Computed values

orthorhombic Si2Ta3Zr (space group Fmm2, No. 42) by r2SCAN (remark: metallic, and in good metals electrons carry most of the heat) => electronic thermal conductivity LσT at room temperature (Wiedemann–Franz) 22 W m⁻¹ K⁻¹, K/μ 1.58, longitudinal sound velocity 5.68 km s⁻¹, vt 3.33 km s⁻¹, mean sound speed 3.69 km s⁻¹, Debye characteristic temperature 429 K, minimum phonon thermal conductivity 1.0 W m⁻¹ K⁻¹